compound & symmetry & case & method & remark & formation energy [eV per atom] \\
\hline
Sn3S2Se2Te2 & P3m1 & - & r2SCAN+D3(BJ) & - & -0.33 \\
K2Tl3 & I4/mmm & - & PBEsol & - & -0.06 \\
SnGe5 & P2_1/m & - & TM & doubtful: it includes the strain energy of another functional's geometry & 0.04 \\
K2BaCd2Se4 & C2/m & - & PBEsol & - & -1.12 \\
BaRhIrSn2 & I-4m2 & - & PBEsol & - & -0.51 \\
CuPd3Au2Sn8 & Pm & - & PBEsol & - & -0.34 \\
RbLiPb2S3 & Cm & - & HSE06 & - & -0.85 \\
Ta7Ge & Pm-3 & - & WC & - & -0.11 \\
In2Ga5P6Sb & R3m & - & r2SCAN-L & doubtful: it includes the strain energy of another functional's geometry & -0.37 \\
Mg3Y2LuN3O3 & C2/m & - & AM05 & doubtful: it includes the strain energy of another functional's geometry & -2.23 \\
HfSeTe & I2_12_12_1 & - & TPSS & doubtful: it includes the strain energy of another functional's geometry & -0.72 \\
Rb2TeCl4Br2 & I4/mmm & - & PET-OMat-S+D3(BJ) (machine-learned potential) & - & -1.51 \\
CaLa2TiP4 & P2/m & - & MACE-MPA-0 (machine-learned potential) & - & -1.23 \\
La2Cu2AlInGa4 & Pmm2 & - & HSE06 & - & -0.59 \\
BaSr3O3 & Ima2 & - & PBEsol & - & -2.22 \\
TiCo2RuSi5 & P3m1 & - & r²SCAN & - & -0.42 \\
HfV3Mo2Ge4 & Amm2 & - & PBEsol & - & -0.30 \\
CdPI & Cmcm & - & LDA & doubtful: it includes the strain energy of another functional's geometry & -0.36 \\
Ga2PAs & P4/mmm & - & r²SCAN & - & -0.02 \\
PdNi3 & C2/m & ferromagnetic order & HSE06 & doubtful: it includes the strain energy of another functional's geometry & -0.18 \\
AgCdCO3H & P-6m2 & - & PBEsol & - & -0.74 \\
Pd5AuBi & P4/mmm & - & PBEsol & - & -0.12 \\
GdNbS4 & C2/c & - & SevenNet-l3i5 (machine-learned potential) & - & -1.31 \\
AcAgSeO6 & P312 & - & r²SCAN & - & -1.36 \\
Pt3Ir2CuAl6 & Cmmm & - & PBEsol & - & -0.82 \\
CuInSnSe4 & Imma & - & PBEsol & - & -0.38 \\
MgHg2ZnTe4 & R3m & - & r²SCAN & - & -0.29 \\
VNi2Si2 & I4/mmm & - & SevenNet-l3i5 (machine-learned potential) & - & -0.34 \\
CsBe2I5 & C2 & - & GAM & - & -0.71 \\
ScPO4 & Cmcm & - & SCAN & doubtful: it includes the strain energy of another functional's geometry & -3.19 \\
CaP2S4 & I4/m & - & PBEsol & - & -0.32 \\
Sn5Ge6C & Pm & - & PET-OMAD-S (machine-learned potential) & - & 0.29 \\